Calculated properties

## ScTiS (P4/nmm)
PBEsol results
B_0: 105 GPa